transition-state theory on rev-vdW-DF2//r2SCAN+rVV10 run on non-crystalline SiO2 with 4.1 surface OH groups per square nanometer, reaction C3H9OSi* + H* → C3H10OSi at a full inhibitor layer of hexamethyldisilazane (bound by SiMe3(NHSiMe3) + H* → SiC3H9* + SiC3H11N; 2.8 per nm²), simulation cell cross-section 1.45 nm² (remark: r2SCAN+rVV10 missed its lab check on layers' densities and losses; a lower path may exist; an unconfirmed saddle; one patch of a glass that a learned potential made; the loss may only thin the layer; the slab has a lower form; with estimated vibrations) finished: lg(r_net / s⁻¹) per site, competing pathways excluded, T = 150 °C = -3.7, lg(r_net / s⁻¹) per site, competing pathways excluded, T = 250 °C = -0.4, lg(r_net / s⁻¹) per site, competing pathways excluded, T = 350 °C = 1.8, lg(r_net / s⁻¹) per site, competing pathways excluded, T = 450 °C = 3.4